Calculated properties

## chlorinated monoclinic HfO2(-111), with 2.3 terminal Cl and 6.9 bridging Cl per nm², one impact of a neutral 50 eV Ar atom, incident along the normal, aimed at a point 0.1 Å from the middle of the widest gap between the top atoms, on a line that passes 0.14 Å from O 0.6 Å below the top and 1.89 Å from Hf 0.1 Å below the top, slab at 0 K
r2SCAN molecular dynamics results
remark: the slab is thin for this impact; one trajectory, not a mean
kinetic energy of all atoms neither sputtered nor reflected at the end of the run (337 fs): 11.82 eV
net potential energy gained by the end of the 337 fs simulation: 18.26 eV
dissipated energy E$_{diss}$ from damping that mimics the surrounding solid (end of run, 337 fs): 20.32 eV

## nitrided SiO2 on the polar faces of 4H-SiC, interstitial H (charge 0; spin moment 1 μB; 1.5 Å into the amorphous SiO2 from the interface at the Si face (0001) of 4H-SiC; nearest its centre are H at 0.0 Å, C at 1.1 Å and H at 1.7 Å) in a stack
PBEsol on HSE06 geometries results
remark: atoms' shifts narrowly missed their lab check; one small model of the interface; includes a wider rearrangement of the stack; atoms move off their sites
defect-induced initial-state C 1s core-level shift for one atom 1.1 Å from the defect center: -0.83 eV
defect-induced Si 2p core-level binding energy shift (initial-state approximation, single atom at 2.5 Å from the defect centre, lower-valued of 2 groups there): -0.05 eV
initial-state Si 2p BE shift due to the defect for the atom with the higher of 2 distinct values 2.5 Å from its center: 0.07 eV
defect-induced initial-state O 1s core-level shift for one atom 2.5 Å from the defect center: -0.07 eV
defect-induced initial-state C 1s core-level shift for one atom 2.8 Å from the defect center: 1.55 eV
defect-induced initial-state Si 2p core-level shift for one atom 2.9 Å from the defect center: -0.13 eV

## melt-quenched amorphous InGaZnO$_4$ (quench rate 3 K/ps), O atom (bonded to 1 Ga and 2 Zn; to 1 Ga and 3 Zn without the defect; 2.63 Å from the defect) at an O vacancy with one H 3.4 Å away (charge -1; as H on metal; the missing O was bonded to 2 Ga and 2 Zn; the metals nearest to the vacant site are Zn at 1.3 Å, Zn at 1.6 Å, Ga at 2.3 Å, In at 2.8 Å and Ga at 3.2 Å)
LAK on r2SCAN geometries results
remark: such values missed their lab check; a learned potential made the glass; it may ionize in a larger cell; metals trap two of the electrons, and in HSE06 such forms are almost never as stable as charge +1
¹⁷O quadrupole coupling C_Q (eQV_zz/h): -2.94 MHz

## a-Ga-Zn-O (cation ratio Ga:Zn = 1:1), Ga atom (bonded to 4 O; 3.75 Å from the defect) at an O vacancy holding one H (charge -1; as H on metal; the missing O was bonded to 2 Ga and 1 Zn; nearest metals Ga at 1.8 Å, Ga at 1.8 Å, Zn at 2.4 Å, Zn at 3.0 Å and Zn at 3.3 Å)
DFT-r2SCAN results
remark: not checked against measurements; a learned potential made the glass; metals trap two of the electrons; without the cell's charged background, about 0.2 eV higher per unit of positive charge; with the core hole its sign may differ
initial-state Ga 1s core-level binding energy shift relative to the Ga average in the defect-free film: -0.36 eV
initial-state Ga 1s core-level binding energy shift relative to the same atom in the defect-free structure: 0.04 eV

## Si$_2$N$_2$O [Cmc2$_1$], point defect Ni$_\text{Si}$, charge +1, spin 5/2, about C1 symmetry, nucleus: N with 2 Si at 1.75 Å and 1 Ni at 1.85 Å, 1.85 Å from the atom with the most spin
DFT-HSE06 results
nitrogen-14 hyperfine interaction tensor eigenvalue closest to zero: 2.92 MHz
intermediate-magnitude principal value of the ¹⁴N hyperfine tensor: 7.26 MHz
principal ¹⁴N hyperfine coupling constant of largest magnitude: 21.5 MHz
core contribution to A$_{iso}$(¹⁴N): -7.24 MHz

## bare Au(111), ordered monolayer of the thiol C11H22S (R-SH → RS* + ½ H2, R = undec-10-enyl)
r2SCAN+rVV10 on rev-vdW-DF2 geometries results
remark: this kind of calculation missed its lab check; without the metal adatoms that real thiolates bind; without the herringbone reconstruction
most stable coverage by energy per molecule (among 3.92, 4.58 and 5.49): 3.92 molecules/nm²

## Fe(CO)$_3$⁺ formation from gas-phase FeF(CO)$_3$ (e⁻ + FeF(CO)$_3$ → Fe(CO)$_3$⁺ + F + 2e⁻)
CCSD(T)//ωB97X-D3(BJ) results
remark: not checked against measurements; some of this molecule's thresholds have a large triples correction; a ground state's spin is unsure
E$_{th}$ (thermochemical, 0 K): 11.62 eV

## H/Si(111) at 1 ML on top Si sites with 7.8 H atoms per nm² swapped for F, one impact of a neutral 50 eV Ar atom, incident along the normal, aimed at a point 0.1 Å from the highest Si atom, on a line that passes 0.10 Å from F 1.6 Å above the top and 0.10 Å from Si at the top, slab at 0 K, depths below the host's highest atom, negative above it
r2SCAN molecular dynamics results
remark: one trajectory, not a mean
potential energy gained by the system at time 0.8 fs: -0.01 eV
potential energy gained by the system at time 5 fs: 0.14 eV
potential energy gained by the system at time 9.2 fs: 2.09 eV
potential energy gained by the system at time 13.5 fs: 13.15 eV
potential energy gained by the system at time 17.2 fs: 23.20 eV
potential energy gained by the system at time 20.7 fs: 24.84 eV